Computed values

HSE06 ΔSCF on r2SCAN geometries run on indium gallium oxide (amorphous, 1 In per 1 Ga), O atom (of a hydroxyl; neighbours Ga at 1.91 Å (which has 5 O), Ga at 1.99 Å (5 O); H at 0.989 Å; 0.99 Å from the defect) at interstitial H (charge -1; as a hydroxyl; nearest metals In at 2.4 Å, Ga at 2.4 Å, Ga at 2.5 Å, Ga at 2.8 Å and Ga at 3.1 Å) (remark: a learned potential made the glass; it may ionize in a larger cell; metals trap two of the electrons, and in HSE06 such forms are almost never as stable as charge +1; without the cell's charged background, about 0.2 eV higher per unit of positive charge) finished: core-level O 1s binding-energy shift (relative to its element's mean in the defect-free film) = 1.12 eV
DFT (r2SCAN) run on amorphous multicomponent oxide with In, Ga and Zn cations in a mole ratio of 1:1:2, O atom (bonded to 4 Zn; 3.77 Å from the defect) at an O vacancy holding one H (charge -1; as H on metal; the missing O was bonded to 2 In and 2 Zn; nearest metals Zn at 1.9 Å, In at 2.1 Å, Zn at 2.7 Å, In at 3.0 Å and Ga at 3.2 Å) (remark: such values missed their lab check; a learned potential made the glass; metals trap two of the electrons, and in HSE06 such forms are almost never as stable as charge +1) finished: quadrupole coupling C_Q of ¹⁷O = -1.86 MHz, field-gradient asymmetry η = 0.84